First-principles data

crystal & system & method & remark & binding energy of the Mo 3d5/2 photoemission line (zero at the Fermi level, calibrated using one measured line) [eV] & Mo 3d5/2 core-level shift with respect to the substrate line [eV] & Mo 3d5/2 CLS in the initial-state approximation, relative to the substrate peak [eV] & final-state component of the Mo 3d5/2 CLS (referenced to the substrate line) [eV] \\
\hline
bare Mo(110) slab & surface Mo atom (bonded to 10 Mo, and to Al of the adsorbate; level with the adsorbate-free surface's top heavy atom) beside reacted AlMe2Cl (split into C2H6Al (on Mo) and Cl (on Mo)), areal coverage of 0.89 per square nanometer & r2SCAN ΔSCF on r2SCAN+rVV10 geometries & its lab check passed, but had no case like this; other products may be lower & 227.61 & -0.29 & -0.22 & -0.07 \\